First-principles data

optB88-vdW predicts that Ga2AlSbAs2 (space group I-4m2) (remark: doubtful: it includes the strain energy of another functional's geometry) has a ΔE<sub>f</sub> of -0.3 eV atom⁻¹. optB88-vdW gives Mn substituting for Zn in CdHgZnS3 (space group P3m1) (under +2% of biaxial strain in the (0001) plane (on the ordered crystal's own axes), 1 in 4) an energy of substitution of 0.4 eV. GGA-PBE gives the (001) facet of TiNbCu<sub>2</sub> (space group P2/m) (slab thickness = 8.8 Å) a density of electronic states g(E) within roughly 0.2 eV on either side of the Fermi level of 1.141 states/eV per atom. GGA-PBE gives tantalum at the titanium position (TaTi) in TiNbSi<sub>4</sub> (space group C2) (on 1 of 5 sublattice sites) (remark: doubtful: it includes the strain energy of another functional's geometry) an energy of substitution of 0.9 eV.